| crystal | symmetry | system | method | remark | result | experiment |
|---|---|---|---|---|---|---|
| InIrMn<sub>2</sub> | No. 216 | - | hybrid DFT (HSE06) | not the ground state | wavenumber of the lowest-lying optical phonon at the Brillouin zone centre (negative if imaginary) 116.6 cm^-1 | - |
| CdZn3S3Se | Pmm2 | - | PBEsol+D3(BJ)-ATM | - | wavenumber of the lowest-lying optical phonon at the Brillouin zone centre (negative if imaginary) 52.98 cm^-1; ε<sub>∞</sub> (isotropic average) 6.500; n<sub>∞</sub> (orientational average) 2.550 | - |
| scheelite-type HfSiO4 | I41/a | +1.2% biaxial strain in the (110) plane | DFT (r2SCAN) | - | wavenumber of the lowest-lying optical phonon at the Brillouin zone centre (negative if imaginary) 142.6 cm^-1; ε<sub>∞</sub> (isotropic average) 4.028; n<sub>∞</sub> (orientational average) 2.007 | unstrained HfSiO4 (phase not stated): electronic permittivity 3.8 |
| CuPdLa<sub>2</sub>Ge<sub>2</sub> | No. 187 | - | DFT (r2SCAN) | - | wavenumber of the lowest-lying optical phonon at the Brillouin zone centre (negative if imaginary) 42.14 cm^-1 | - |
| Hg<sub>3</sub>SSe<sub>2</sub> | No. 156 | at 2 GPa | Stillinger-Weber (force field) | - | wavenumber of the lowest-lying optical phonon at the Brillouin zone centre (negative if imaginary) 22.97 cm^-1 | - |
| V<sub>2</sub>CoO<sub>6</sub> | No. 12 | - | DFT (PBEsol) | - | wavenumber of the lowest-lying optical phonon at the Brillouin zone centre (negative if imaginary) 74.19 cm^-1 | - |
| TiZn2Ga | P4/mmm | on the lattice of VZn2Ga | DFT (r2SCAN) | - | wavenumber of the lowest-lying optical phonon at the Brillouin zone centre (negative if imaginary) 165.5 cm^-1; ρ<sub>ab</sub> (phonon-limited, 300 K) 7.853 μΩ cm; c-axis ρ<sub>e</sub>-ph at 300 K 10.40 μΩ cm; electron-phonon coupling constant λ 0.163; electron MFP at 300 K 17.74 nm | - |
| HgCd<sub>2</sub>S<sub>2</sub>Se | No. 44 | - | PET-OMAD-S (machine-learned potential) | - | wavenumber of the lowest-lying optical phonon at the Brillouin zone centre (negative if imaginary) 27.85 cm^-1; mean phonon thermal conductivity κ<sub>ph</sub> at a temperature of 300 K 1.834 W/m·K; average lattice thermal conductivity of the isotopically pure crystal at 300 K 1.850 W/m·K | - |
| Zr<sub>3</sub>HfSe<sub>6</sub>Te<sub>2</sub> | No. 156 | +1.5% biaxial strain parallel to (0001), zero out-of-plane strain | r2SCAN+D3(BJ) | - | wavenumber of the lowest-lying optical phonon at the Brillouin zone centre (negative if imaginary) 14.58 cm^-1 | - |
| AlGa<sub>2</sub>Y<sub>2</sub>N<sub>5</sub> | No. 166 | with the lattice vectors of Y<sub>2</sub>Sc<sub>2</sub>AlN<sub>5</sub> | DFT (PBEsol) | - | wavenumber of the lowest-lying optical phonon at the Brillouin zone centre (negative if imaginary) -213.6 cm^-1 | - |
| GaHfSe | No. 129 | - | MACE-MPA-0 (machine-learned potential) | - | wavenumber of the lowest-lying optical phonon at the Brillouin zone centre (negative if imaginary) 73.13 cm^-1 | - |
| AgKC<sub>2</sub> | No. 123 | -2.25% (110) biaxial strain | PET-OMat-S (machine-learned potential) | - | wavenumber of the lowest-lying optical phonon at the Brillouin zone centre (negative if imaginary) 65.26 cm^-1 | - |
| Ga<sub>3</sub>ScZn<sub>2</sub>O<sub>8</sub> | No. 166 | - | SevenNet-0 (machine-learned potential) | - | wavenumber of the lowest-lying optical phonon at the Brillouin zone centre (negative if imaginary) 112.3 cm^-1 | - |
| Zn<sub>2</sub>Cd<sub>2</sub>BeSe<sub>5</sub> | No. 44 | - | DFT (PBEsol) | - | wavenumber of the lowest-lying optical phonon at the Brillouin zone centre (negative if imaginary) 36.83 cm^-1 | - |
| B<sub>4</sub>P<sub>3</sub>N | No. 44 | +3% biaxial strain parallel to (010), zero out-of-plane strain | rVV10 | - | wavenumber of the lowest-lying optical phonon at the Brillouin zone centre (negative if imaginary) 96.05 cm^-1 | - |
| Hg<sub>2</sub>CdMgS<sub>4</sub> | No. 121 | - | DFT (PBEsol) | - | wavenumber of the lowest-lying optical phonon at the Brillouin zone centre (negative if imaginary) 29.39 cm^-1 | - |
| CoPdAgIn | Pmmm | on the lattice of PtPdAgIn | DFT (PBEsol) | - | wavenumber of the lowest-lying optical phonon at the Brillouin zone centre (negative if imaginary) 65.13 cm^-1 | - |
| SnCdPb<sub>2</sub>Te<sub>4</sub> | No. 99 | -2.4% biaxial strain parallel to (110), zero out-of-plane strain | DFT (PBEsol) | - | wavenumber of the lowest-lying optical phonon at the Brillouin zone centre (negative if imaginary) -30.28 cm^-1 | - |
| Sn<sub>2</sub>NiInPd | No. 156 | - | SevenNet-0 (machine-learned potential) | - | wavenumber of the lowest-lying optical phonon at the Brillouin zone centre (negative if imaginary) 44.06 cm^-1 | - |
| PdMoHf<sub>2</sub> | No. 123 | - | DFT (PBEsol) | - | wavenumber of the lowest-lying optical phonon at the Brillouin zone centre (negative if imaginary) 82.21 cm^-1; ρ<sub>ab</sub> (phonon-limited, 300 K) 15.69 μΩ cm; c-axis ρ<sub>e</sub>-ph at 300 K 20.32 μΩ cm; electron-phonon coupling constant λ 0.357; electron MFP at 300 K 8.147 nm | - |
| WZrS<sub>2</sub>Te<sub>2</sub> | No. 156 | - | rVV10 | - | wavenumber of the lowest-lying optical phonon at the Brillouin zone centre (negative if imaginary) 20.43 cm^-1 | - |
| Nb<sub>3</sub>ZrCN<sub>3</sub> | No. 38 | - | PET-OMAD-S (machine-learned potential) | - | wavenumber of the lowest-lying optical phonon at the Brillouin zone centre (negative if imaginary) 71.92 cm^-1 | - |
| HgAu<sub>2</sub>SiSSe<sub>3</sub> | No. 8 | - | hybrid DFT (HSE06) | - | wavenumber of the lowest-lying optical phonon at the Brillouin zone centre (negative if imaginary) 15.54 cm^-1 | - |
| SnGe<sub>4</sub>SiN<sub>8</sub> | No. 160 | - | DFT (PBEsol) | - | wavenumber of the lowest-lying optical phonon at the Brillouin zone centre (negative if imaginary) 117.8 cm^-1; ε<sub>∞</sub> (isotropic average) 6.867; mean phonon thermal conductivity κ<sub>ph</sub> at a temperature of 300 K 26.13 W/m·K; κ<sub>ph</sub>(300 K) perpendicular to the c axis 25.33 W/m·K; c-axis component of the lattice thermal conductivity tensor at 300 K 27.73 W/m·K; average lattice thermal conductivity of the isotopically pure crystal at 300 K 27.27 W/m·K | - |
| Zn<sub>2</sub>CaGeSi | No. 119 | - | DFT-LDA | - | wavenumber of the lowest-lying optical phonon at the Brillouin zone centre (negative if imaginary) -44.26 cm^-1 | - |
| AuInTe2 | I-42d | - | DFT (PBEsol) | - | wavenumber of the lowest-lying optical phonon at the Brillouin zone centre (negative if imaginary) 22.03 cm^-1 | - |
| WTa<sub>2</sub>CN<sub>2</sub> | No. 6 | - | DFT (PBEsol) | - | wavenumber of the lowest-lying optical phonon at the Brillouin zone centre (negative if imaginary) 133.7 cm^-1; electron-phonon coupling constant λ 0.171; electron MFP at 300 K 19.99 nm | - |
| Ag<sub>2</sub>Pd<sub>3</sub>Mg | No. 164 | - | hybrid DFT (HSE06) | - | wavenumber of the lowest-lying optical phonon at the Brillouin zone centre (negative if imaginary) 85.76 cm^-1 | - |
| CuAgRhTa | No. 216 | - | PET-OMat-S (machine-learned potential) | - | wavenumber of the lowest-lying optical phonon at the Brillouin zone centre (negative if imaginary) 115.6 cm^-1 | - |
| Sn<sub>2</sub>Co<sub>2</sub>Si | No. 164 | - | DFT (PBEsol) | - | wavenumber of the lowest-lying optical phonon at the Brillouin zone centre (negative if imaginary) 94.91 cm^-1 | - |
| Cd<sub>3</sub>MgO<sub>4</sub> | No. 215 | - | DFT (PBEsol) | - | wavenumber of the lowest-lying optical phonon at the Brillouin zone centre (negative if imaginary) 76.39 cm^-1 | - |
| CaZrO3 | R-3 | - | PET-OMat-S (machine-learned potential) | - | wavenumber of the lowest-lying optical phonon at the Brillouin zone centre (negative if imaginary) 147.6 cm^-1; mean phonon thermal conductivity κ<sub>ph</sub> at a temperature of 300 K 8.050 W/m·K; κ<sub>ph</sub>(300 K) perpendicular to the c axis 8.747 W/m·K; c-axis component of the lattice thermal conductivity tensor at 300 K 6.656 W/m·K; average lattice thermal conductivity of the isotopically pure crystal at 300 K 8.127 W/m·K | CaZrO3 (Pnma): thermal conductivity 4.6 W/(m K) (commercial dielectric ceramic grade) |